Crystal; Case; Functional; Remark; Result
r-TiO₂ (rutile phase); coherent (001) film at -0.5% biaxial strain, one P42/mnm domain, ideal rutile axes chosen so that a ≤ b, 0 K, strain held constant; PBEsol; "the same calculation in r2SCAN+rVV10 missed its lab check; functionals disagree over twofold along one direction; its symmetry isn't settled; undoped rutile TiO2 comes out much too soft"; "mean static permittivity 550; static permittivity normal to the film 960; static permittivity along a 341; static permittivity along b 341; static permittivity along c 960"
non-crystalline Al₂O₃ carrying 7.2 OH per nm² of surface; F atom (bonded to C, and to Al of the surface) of intact adsorbed CH2F2, adsorption density 0.90 nm⁻²; HSE06 ΔSCF on r2SCAN+rVV10 geometries; "its lab check passed, but had no case like this; one small patch, and a learned potential made the glass; the surface is metastable, as it has a lower form"; core-level F 1s binding energy (from the vacuum level of the adsorbate-free surface, calibrated to one measured line) 693.54 eV
an isolated pair of neutral Na and W atoms; lowest electronic state found, head-on collision, by centre-of-mass energy; scalar-relativistic MP2; "not checked against measurements; lacks spin-orbit coupling, which matters here; less sure, as one determinant describes the pair poorly"; "distance of closest approach (at 1 eV) 2.113 Å; distance of closest approach (at 3 eV) 1.893 Å; distance of closest approach (at 10 eV) 1.576 Å"
In-Ga-Zn oxide (amorphous, 1:1:4 metal atomic ratio); "O atom (bonded to 1 Ga and 2 Zn; 3.59 Å from the defect) at an O vacancy holding one H (charge +1; as H on metal; the missing O was bonded to 1 In and 3 Zn; nearest metals Zn at 1.7 Å, Zn at 1.9 Å, In at 2.2 Å, Zn at 2.5 Å and Ga at 3.6 Å)"; r2SCAN; "such values missed their lab check; a learned potential made the glass; the sign means little, as η is near 1"; "quadrupole coupling C_Q of ¹⁷O -4.71 MHz; field-gradient asymmetry η 1"